Computed values

compound  symmetry  theory  result
Ti-Rh-Cu-Sn compound TiRhCuSn  No. 216  HSE06  computed E<sub>g</sub> 0.3 eV
bismuth molybdenum oxide (BiMoO<sub>4</sub>)  No. 30  r2SCAN+U  formation energy from the elements -1.7 eV/atom
veszelyite (Cu<sub>2</sub>Zn(PO<sub>4</sub>)(OH)<sub>3</sub>·2H<sub>2</sub>O)  -  r2SCAN shifted to the HSE06 gap  refractive index at 589 nm in a direction 45° from the a axis 1.62; n (E ∥ b, λ = 589 nm) 1.64; n at 589 nm along the indicatrix axis 33° from the crystallographic c axis 1.68
Ga(OH)3  R-3  r²SCAN  occupation n_4s per Ga atom 0.5; gallium 4s band centre (filled states only, valence band top at zero) -5.83 eV; occupation n_4p per Ga atom 0.8; gallium 4p band centre (filled states only, valence band top at zero) -3.52 eV; occupation n_2p per O atom 5.0; oxygen 2p band centre (filled states only, valence band top at zero) -2.48 eV
NiRh5Al4  P4/mmm  r²SCAN  saturation magnetisation μ_0M_s 0.16 T; spin polarisation P(E<sub>F</sub>) -48 %
La<sub>3</sub>SeS<sub>2</sub>  No. 71  r2SCAN+rVV10  bulk modulus B<sub>0</sub> 83 GPa
lithium magnesium bromide (Li<sub>4</sub>MgBr<sub>6</sub>)  No. 9  r2SCAN+rVV10  magnesium electric field gradient (V<sub>zz</sub>) 0.69 ×10²¹ V/m²; electric field gradient asymmetry η at the magnesium nucleus 0.19; abs(C<sub>Q</sub>) for Mg 3.30 MHz; highest-frequency Mg NQR line 0.982 MHz
Pd-Zn-Al compound Pd<sub>2</sub>ZnAl<sub>6</sub>  No. 12  r²SCAN  abs(C<sub>Q</sub>) for Zn 4.93 MHz; highest-frequency Zn NQR line 1.36 MHz
C<sub>11</sub>H<sub>10</sub>Cl<sub>2</sub>N<sub>2</sub>O<sub>4</sub>  No. 2  r2SCAN+rVV10 shifted to the HSE06 gap  refractive index at 589 nm in a direction 26° from the a axis 1.52; refractive index at 589 nm nearly normal to the ac plane 1.87; n at 589 nm along the indicatrix axis 41° from the crystallographic c axis 2.27
Sc-Hf-Ru-Al compound ScHf<sub>2</sub>Ru<sub>4</sub>Al  No. 166  r²SCAN  formation energy from the elements -0.8 eV/atom
palladium copper germanide (Pd<sub>2</sub>CuGe<sub>4</sub>)  No. 166  r²SCAN  mean atoms-in-molecules (AIM) charge on Pd -0.49 e; mean atoms-in-molecules (AIM) charge on Cu -0.02 e; mean atoms-in-molecules (AIM) charge on Ge 0.25 e
silver cadmium fluoride (Ag<sub>2</sub>CdF<sub>4</sub>)  No. 65  r²SCAN  mean atomic volume 17 Å^3/atom
In2CrF6  P-1  r2SCAN+U  VB1–VB2 splitting in the spin channel of the VBM 0.96 eV
uranium platinum antimonide (U<sub>2</sub>PtSb<sub>4</sub>)  No. 115  r2SCAN+rVV10  formation energy from the elements -0.6 eV/atom
Ca-Au-Sn compound Ca<sub>3</sub>Au<sub>2</sub>Sn<sub>2</sub>  No. 12  r²SCAN  volume-normalised absorption cross-section of a small spherical particle in water over 400–700 nm 20 μm²/μm³; volume-normalised absorption cross-section of a small spherical particle in water over 700–1350 nm 8.2 μm²/μm³
aluminium orthophosphate  No. 4  r²SCAN  occupation n_3p per Al atom 0.7; aluminum 3p band centre (filled states only, valence band top at zero) -4.38 eV; occupation n_3p per P atom 1.1; phosphorus 3p band centre (filled states only, valence band top at zero) -5.20 eV; occupation n_2p per O atom 5.1; oxygen 2p band centre (filled states only, valence band top at zero) -2.69 eV